Sr6C [No. 162] / r2SCAN / cell volume per atom 47 A^3/atom
W2FeSn [No. 139] / r2SCAN / cell volume per atom 17 A^3/atom
Zr2Nb4Mn7 [No. 166], (10-17) slab / r2SCAN / surface formation energy 2.3 J/m2
scheelite-type YAsO4 [I41/a] / DD-RSH-CAM with spin-orbit coupling / calculated minimum direct energy gap less the fundamental gap with the dielectric-dependent range-separated hybrid DD-RSH-CAM 0.00 eV
half-Heusler ZrPtPb / r2SCAN / ΔEf -0.9 eV per atom
Ba2Sb2O7 [No. 74] / r2SCAN / shear modulus 76 GPa / Young's modulus E 193 GPa
ordered In0.25Al0.75N [No. 121] / r2SCAN / magnetization M 0.0 Bohr magnetons per atom
Mn3CoPd2 [No. 123] / r2SCAN / D_calc 8.65 g/cm^3 / energy relative to competing phases 63 meV/atom / cohesive energy per atom 4.13 eV per atom / density of states at the Fermi energy 0.21 per eV per atom